## Ag3BrI2 in Imm2, (010) surface, 13.5 Å film
LDA results
ionisation energy: 5.99 eV

## AlSb(010) surface in Cm, monoclinic, 8.0-Å-thick slab
WC results
work function φ: 4.27 eV
lab value: AlSb (zincblende, F-43m): work function 4.86 eV